First-principles data

| Compound | Symmetry | Case | Functional | Remark | Bulk modulus B [GPa] | expt. |
|---|---|---|---|---|---|---|
| K2ZnSnSe4 | I-42m | on the lattice of Tl2ZnSnSe4 | SevenNet-0 (machine-learned potential) | - | 18 | - |
| Nb3Rh | Pm-3n, cubic | - | DFT-PBEsol | - | 220 | - |
| Fe3Rh4Si | I4/mmm | - | PET-OMat-S (machine-learned potential) | - | 194 | - |
| PbZrN2 | R-3m, rhombohedral | - | SevenNet-0 (machine-learned potential) | - | 152 | - |
| Ba2VO3H | Immm, orthorhombic | - | DFT-PBEsol | doubtful: it relaxed to a cell whose proportions differ from the given one's by over 8% | 104 | - |
| C2H7N3S2 | P-1, triclinic | - | rVV10 | - | 24 | - |
| Ir3Ni2 | I4/mmm, tetragonal | - | PET-OMat-S (machine-learned potential) | - | 273 | - |
| CrPd8 | I4/mmm, tetragonal | spins ferromagnetic | DFT-PBEsol | - | 198 | - |
| Sr2ScO3F | P4/nmm, tetragonal | - | SevenNet-l3i5 (machine-learned potential) | - | 93 | - |
| SrZn2O3 | Immm | - | DFT-PBEsol | - | 130 | - |
| HfSHCl | R3m, rhombohedral | - | rVV10 | - | 47 | - |
| β-cristobalite SiO2 | I-42d, tetragonal | - | DFT (r2SCAN) | - | 25 | SiO2 (phase not stated): bulk modulus = 38 GPa (silica) |
| rock salt InAs | - | at 1 GPa | DFT (r2SCAN) | - | 77 | InAs (6-coordinate, Fm-3m): bulk modulus = 40.6 GPa (high-pressure phase) |
| ordered Ga0.2Al0.8As | I-4m2, tetragonal | - | hybrid DFT (HSE06) | - | 75 | - |
| AlMo | C2/m | - | DFT (r2SCAN) | - | 181 | - |
| HgZn2Te3 | Cm | Cm order | PET-OMat-S (machine-learned potential) | - | 38 | - |